First-principles data

Os(0001) on a Mg3Sb2(10-11) substrate, fit 2 by r2SCAN+rVV10 => shortest distance across 2.72 Å, interface dipole 2.45 eV
PdHg(101) on an InF3(0001) substrate by r2SCAN+rVV10 => shortest distance across 2.33 Å, interface dipole -1.78 eV
Ti(0001) on a Li2PdO2(011) substrate by r2SCAN+rVV10 => shortest distance across 1.89 Å, interface dipole 2.18 eV
NiSi2(111) on a cubic ZnS(111)A substrate, fit 2 by r2SCAN+rVV10 => shortest distance across 2.11 Å, interface dipole -0.601 eV
Au(111) on a t-HfO2(001) substrate by r2SCAN+rVV10 => shortest distance across 2.36 Å, interface dipole 0.157 eV
BiTaO4(010) on a ZnAl2O4(111) substrate by r2SCAN+rVV10 => shortest distance across 1.68 Å
Fm-3m Co(100) on P43212 ZnP2(001) by r2SCAN+rVV10 => shortest distance across 2.23 Å, interface dipole 0.310 eV
CuS2(100) on a LaOCl(001) substrate by r2SCAN+rVV10 => shortest distance across 2.74 Å, interface dipole -0.113 eV
TaN(10-11) (P-62m) on a PbZrO3(011) substrate by r2SCAN+rVV10 => shortest distance across 1.97 Å, interface dipole 0.343 eV
P63/mmc Be(0001) on P63/mmc Al5C3N(0001) by r2SCAN+rVV10 => shortest distance across 1.83 Å, interface dipole 1.28 eV
RuO2(100) on a TiO2(100) (P4_2/mnm) substrate, fit 3 by r2SCAN+rVV10 => shortest distance across 1.98 Å, interface dipole -0.657 eV
Im-3m Fe(110) on Fm-3m NaCl(100), fit 2 by r2SCAN+rVV10 => shortest distance across 2.83 Å, interface dipole 1.88 eV